1. a-InGaZnO4 cooled at a rate of 270 × 10¹² K/s, In atom (bonded to 5 O; 2.57 Å from the defect) at interstitial H (charge +1; as a hydroxyl; nearest metals In at 2.6 Å, In at 2.7 Å, In at 2.8 Å, Ga at 2.8 Å and Zn at 2.9 Å): HSE06 on r2SCAN geometries (remark: such values missed their lab check, which had only other elements; a learned potential made the glass; includes a lasting rearrangement of the glass) indium-115 quadrupolar coupling C_Q -175 MHz